First-principles data

Calculations on Zn substituting for Ti at the (131) twin boundary in C54 TiSi2 (substituting for Ti 1.3 Å from the boundary plane, one solute atom per 0.73 nm², with a the shortest axis and c the longest) with r2SCAN (remark: not checked against measurements) yield a segregation energy from a substitutional site in bulk TiSi2 (negative if bound) of -0.14 eV.